Calculated properties

r2SCAN molecular dynamics gives the recoil ejection of Pt from the surface of bare Pt(110) surface (kick along the outward normal to the Pt atom, which has 7 Pt-Pt bonds to the surface and is outermost, 0.87 nm² cell at 0 K, one trajectory after a recoil of 6.973 eV) a magnetic moment within the Pt's atomic spheres (at 236.06 fs) of 1.46 μB and a magnetic moment within the Pt's atomic spheres (at 314.06 fs) of 1.47 μB.